First-principles data

* tungsten phosphide WP4 (space group C2/c, no. 15), (001) facet, 10.9 Å thick: r2SCAN+SOC work function φ 5.06 eV
* hexagonal NbSi2 (0001), 13.1 Å thick: DFT (LDA) work function φ 4.29 eV [experimental value: NbSi2 (P6222): work function = 4.2 eV]
* lithium indium fluoride LiInF3, (001) thin film, thickness t ≈ 13 Å (ordered-cell indices), Tl substitution at the outermost In sites: DFT (r2SCAN) work function φ 6.41 eV
* titanium carbide Ti2C (space group P-3m1, no. 164), (11-20) facet, 9.1 Å thick: AM05 work function φ 2.75 eV